First-principles data

At the rev-vdW-DF2 level, CIF3 (space group Cmc21) (-0.75% biaxial strain in the (010) plane) shows an energy relative to the unstrained cell of 0.141 meV/atom and a mean in-plane stress, positive in tension of -0.102 GPa.